Simulation summary

compound & space group & functional & result \\
\hline
K1 P1 S4 Zn1 & P2$_1$/m, #11 & r2SCAN+rVV10 & E_above_hull 68 meV/atom; energy of cohesion 3.42 eV/atom; density 2.60 g/cm³ \\
Sc3PaS6 & P21/m & HSE06 hybrid DFT & calculated band gap 0.00 eV \\
Br6 K2 Na1 Pu1 & P2$_1$/c, #14 & r2SCAN+U & Pu local moment 4.81 μ_B \\
Au1 In1 Sr3 & C2/m, #12 & r2SCAN meta-GGA & bulk modulus B 26 GPa \\